Si in place of Hf at the 180° domain wall on (010) in polar orthorhombic (Pca21) Hf0.5Zr0.5O2 (with the tetragonal pattern kept and the polar layers in register, cations ordered in planes that alternate along c, at -2% biaxial strain across the polar axis, charge 0, defect at (0, 0, 0) of the non-polar parent's cell, one defect per 53 Å² of wall) was studied in LDA on r2SCAN+rVV10 geometries (remark: not checked against measurements; the wall slides freely from some places), where its defect binding energy at the domain wall, where positive values favour binding equals 0.664 eV.